First-principles data

When Pt on Ga's site in wurtzite GaN (P63mc) (charge +1, spin 1, about Cs symmetry, nucleus: Ga with 4 N at 1.94 to 1.95 Å, 3.28 Å from the atom with the most spin, mean of 2 alike) is calculated with DD-PBE0 on HSE06 geometries (remark: the ground state is unsure; rough, as it's sensitive to the k-mesh; the isotropic part lacks core polarization), the isotropic ⁶⁹Ga hyperfine coupling a is -8.57 MHz and the axial ⁶⁹Ga hyperfine coupling b (A∥ = a + 2b) is 1.23 MHz.